Calculated properties

gas-phase dissociation EtCHO → CH2CH2CHO + H, parent molecule: propanal / ωB97M-V//ωB97X-D3(BJ) (remark: not checked against measurements) / energy required to break the bond at T = 0 K: 4.30 eV
gas-phase dissociation MoO2Cl(NEtMe) → MoO2Cl + NEtMe / r2SCAN-D4//ωB97X-D3(BJ) (remark: not checked against measurements) / energy required to break the bond at T = 0 K: 3.62 eV
CBrI$_{3}$ → CI$_{3}$ + Br (gas phase) / B2GP-PLYP-D3(BJ)//ωB97X-D3(BJ) (remark: not checked against measurements) / energy required to break the bond at T = 0 K: 2.20 eV
gas-phase dissociation Ru(EtCp)Et(CO) → RuEt(CO) + EtCp / r2SCAN-D4//ωB97X-D3(BJ) (remark: not checked against measurements) / energy required to break the bond at T = 0 K: 3.96 eV
gas-phase dissociation SiMe2(SH) → SiMe(SH) + CH3 / B2GP-PLYP-D3(BJ)//ωB97X-D3(BJ) (remark: not checked against measurements) / energy required to break the bond at T = 0 K: 2.21 eV
loss of SiH$_{3}$ from Ir(SiH$_{3}$)(CO)$_{4}$ to give Ir(CO)$_{4}$ in the gas phase / r2SCAN-D4//ωB97X-D3(BJ) (remark: not checked against measurements) / energy required to break the bond at T = 0 K: 2.72 eV
gas-phase dissociation SiMe2(OMe)2 → SiMe(OMe)2 + CH3 / ωB97M-V//ωB97X-D3(BJ) (remark: not checked against measurements) / energy required to break the bond at T = 0 K: 4.16 eV
FeOCl → FeCl + O (gas phase) / r2SCAN-D4//ωB97X-D3(BJ) (remark: not checked against measurements; a ground state's spin is unsure) / energy required to break the bond at T = 0 K: 5.08 eV
WCl$_{6}$ → WCl$_{5}$ + Cl (gas phase) / r2SCAN-D4//ωB97X-D3(BJ) (remark: not checked against measurements) / energy required to break the bond at T = 0 K: 2.46 eV
CI$_{2}$ → CI + I (gas phase) / B2GP-PLYP-D3(BJ)//ωB97X-D3(BJ) (remark: not checked against measurements) / energy required to break the bond at T = 0 K: 2.08 eV
the gas-phase dissociation Sc(MeCp)3 → Sc(MeCp)2 + MeCp / ωB97M-V//ωB97X-D3(BJ) (remark: not checked against measurements) / energy required to break the bond at T = 0 K: 3.00 eV
the gas-phase dissociation C3H8 → C2H5 + CH3, parent molecule: propane / PBE0-D3(BJ)//ωB97X-D3(BJ) (remark: not checked against measurements) / energy required to break the bond at T = 0 K: 3.65 eV